Calculated properties

crystal  system  method  remark  isotropic ¹⁷O hyperfine constant A_iso [MHz]  anisotropic ¹⁷O hyperfine coupling constant b (A∥ = a + 2b) [MHz]  ¹⁷O NQCC [MHz]  net spin within the atom's Voronoi cell [electrons]
monoclinic HfO₂  Rh incorporated on the Hf sublattice, charge +2, spin 3/2, about C1 symmetry, nucleus: O with 1 Rh at 1.90 Å and 2 Hf at 2.13 Å, 1.9 Å from the atom with the most spin  DD-PBE0 on HSE06 geometries  a lower, rearranged state exists  -4.14  -7.83  -6.31  0.119